First-principles data

Task: estimate the SevenNet-l3i5 (machine-learned potential) result for strontium palladium nickel arsenide (Sr₂PdNiAs₄) (Amm2, #38) (remark: without LO-TO splitting).
Answer: top zone-centre optical mode 216 1/cm

Q: What does GGA-PBEsol give for Hf₄RhPd intermetallic (Cmmm, #65) (remark: without LO-TO splitting)?
A: The top zone-centre optical mode is 175 1/cm.

Q: What does PET-OMat-S (machine-learned potential) give for Pb5SnS4Se2 (P-3m1) (remark: without LO-TO splitting)?
A: The top zone-centre optical mode is 218 1/cm.

Q: What does GGA-PBEsol give for CaMg4La5 (P4/mmm) (remark: without LO-TO splitting)?
A: The top zone-centre optical mode is 207 1/cm.

Q: What does MACE-MPA-0 (machine-learned potential) give for RuIr₂Co intermetallic (I4/mmm, #139) (remark: without LO-TO splitting)?
A: The top zone-centre optical mode is 196 1/cm.

Task: estimate the EAM (force field) result for Pt2NiCu5 (R3m) (remark: without LO-TO splitting).
Answer: top zone-centre optical mode 275 1/cm

Task: estimate the GGA-PBEsol result for Hf₄CuZn intermetallic (P4/mcc, #124) (remark: without LO-TO splitting).
Answer: top zone-centre optical mode 286 1/cm

Q: What does GGA-PBEsol give for Ni₇Cu₂ intermetallic (P6̄2m, #189) (remark: without LO-TO splitting)?
A: The top zone-centre optical mode is 301 1/cm.